Computed values

- cubic ZrN (space group #225), randomly placed Ta atoms on Zr sites, c = 2.9/100 per lattice site, or 6% relative to Zr sites only: DFT-PBEsol typical nearest-neighbour Ta–Ta separation 4.84 Å, typical dNN(Ta→Zr) 3.19 Å, typical dNN(Ta→N) 2.22 Å, typical nearest-neighbour Zr–Zr separation 3.20 Å, typical dNN(Zr→N) 2.27 Å, typical nearest-neighbour N–N separation 3.20 Å
- cubic Ir (space group #225), randomly placed Ta atoms on Ir sites, N_defects/N_sites = 12.0/100: DFT-PBEsol typical nearest-neighbour Ta–Ta separation 2.92 Å, typical dNN(Ta→Ir) 2.66 Å, typical nearest-neighbour Ir–Ir separation 2.69 Å